Calculated properties

According to RPBE, tetragonal Ti₃MoRuCo (P4mm) (under biaxial strain of -1% in the (001) plane) has a theoretical energy band gap of 0.0 eV.